Computed values

- tin lead sulfide (SnPbS<sub>4</sub>) (P2<sub>1</sub>/c): rev-vdW-DF2 (remark: doubtful: it includes the strain energy of another functional's geometry) formation energy -0.38 eV per atom
- GeMg<sub>4</sub>O<sub>8</sub>Si (P3m1): r2SCAN+D3(BJ)-ATM formation energy -2.79 eV per atom